Within r²SCAN, tetragonal SnAu2La2 (space group P4/mbm) is found to have an imaginary part of the interband dielectric function at 0.5 eV of 45, an imaginary part of the interband dielectric function at 0.75 eV of 35, an imaginary part of the interband dielectric function at 1 eV of 33, an imaginary part of the interband dielectric function at 1.25 eV of 32, an imaginary part of the interband dielectric function at 1.5 eV of 25 and an imaginary part of the interband dielectric function at 2 eV of 18.

Within r²SCAN, orthorhombic Nb2AmCs2O7 (space group Cmcm) is found to have a density of states at the Fermi level of 0.25 per eV per atom.

hexagonal AlAuMg2 (space group P63/mmc) was studied in r²SCAN, where its ρ × λ (worst axis) equals 31.0 ×10⁻¹⁶ Ω m².

HgS (space group Fddd) was studied in r²SCAN+rVV10, where its electric field gradient V_zz at S equals -13.0 ×10²¹ V/m², its quadrupole asymmetry parameter for sulfur equals 0.61, its modulus of the sulfur nuclear quadrupole coupling e²Qq/h equals 21.8 MHz and its highest-frequency S NQR line equals 11.5 MHz.